Computed values

compound  symmetry  case  method  remark  result
(001)-oriented NiTlO3 surface  Pnma  10.4-Å-thick slab  HISS  doubtful  conduction band minimum below the vacuum level 6.52 eV
SrHN  Cmcm  (001) surface, 10.8 Å film  HSE06  -  calculated smallest direct gap 2.334 eV
FeZr6Si2  P31m  neutral V_Si defect, cell size N_atoms = 27  PBEsol+DMFT  -  maximum dynamically screened moment of a d shell in the paramagnetic state 0.232 μ_B; max. instantaneous d moment 1.775 μ_B
AuAg  P-3m1  (10-10) surface, 9.9 Å film  HSE06  doubtful: it includes the strain energy of another functional's geometry  γ_surf 0.80 J/m2
ordered Sn0.25Si0.75O2  P3  -  r²SCAN  -  atomic volume 17.5 Å³ per atom
(110)-oriented InPt2Hf2Sb surface  I-42d  6.7-Å-thick slab  PET-OMat-S+D3(BJ) (machine-learned potential)  -  γ_surf 2.01 J/m2
Ir2YLaP2O2  P4mm  -  HSEsol  -  average DOS within approximately ±0.4 eV of the Fermi level 0.234 states/eV per atom
Ti6C5O  C2/m  neutral V_C defect (site 3 of 3), cell size N_atoms = 36  HSE06  -  average DOS within approximately ±0.4 eV of the Fermi level 0.201 states/eV per atom
CuNi2Zr  I4/mmm  -  EAM (force field)  -  lowest optical-branch frequency at the BZ center (negative for an imaginary mode) 168.4 1/cm
MnLiKCl6  P312  -  r2SCAN+rVV10  -  maximum local spin moment 2.987 μ_B
(100)-oriented In2SrI4 surface  C2/m  12.2-Å-thick slab  HSE12  -  calculated band-gap energy 3.36 eV
Zn3YCa2  -  slab cut parallel to the (110) plane, ~8 Å thick, outermost Ca replaced by Ba  r²SCAN  doubtful  average DOS within approximately ±0.2 eV of the Fermi level 0.712 states/eV per atom
In2S3  Cmc21  sheet, 2 layers  rVV10  -  ionization energy 6.68 eV
MgNaRbO2  -  slab cut parallel to the (001) plane, ~9 Å thick, indexed on the ordered crystal's axes, outermost Rb replaced by K  HSE06  -  calculated smallest direct gap 3.012 eV
Na2SnBr4  Cmmm  Tl substituting for Sn, 1 in 4  AM05  doubtful: the moment doesn't fit the electron count, so bands are partly filled on this k-mesh  total spin moment per cell 0.791 μ_B; maximum local spin moment 0.197 μ_B
Ni2PtCo  I-4m2  -  MACE-MPA-0 (machine-learned potential)  without LO-TO splitting  highest optical phonon frequency at Γ 234 1/cm